| Crystal | Case | Theory | Remark | Quadrupole coupling C_Q of ¹¹⁵In [MHz] |
|---|---|---|---|---|
| a-InGaZnO₄ (cooling rate 270 K/ps) | In atom (bonded to 5 O at 2.05 to 2.24 Å), pristine structure from quench run 1 | LAK on r2SCAN geometries | such values missed their lab check, which had only other elements; a learned potential made the glass | 351 |
| amorphous In-Ga-Zn oxide (In:Ga:Zn = 2:1:1) | In atom (bonded to 5 O; 3.65 Å from the defect) at an O vacancy holding one H (charge +1; as H on metal; the missing O was bonded to 1 In and 2 Ga; nearest metals Ga at 1.8 Å, In at 2.0 Å, Ga at 2.7 Å, Zn at 3.2 Å and In at 3.3 Å) | HSE06 on r2SCAN geometries | such values missed their lab check, which had only other elements; a learned potential made the glass | 281 |